The (1 0 0) surface plane of fluorite-type PtAl2 (#225) (outermost layer a half-occupied layer of Pt, subsurface 2 Al) was studied in DFT (r2SCAN), where its azimuthally averaged tensile surface stress equals 0.7 N/m. The neutral Se vacancy (V_Se) in B1 ScSe (Se-rich conditions) was studied in DFT (r2SCAN), where its ΔEf equals 4.07 eV.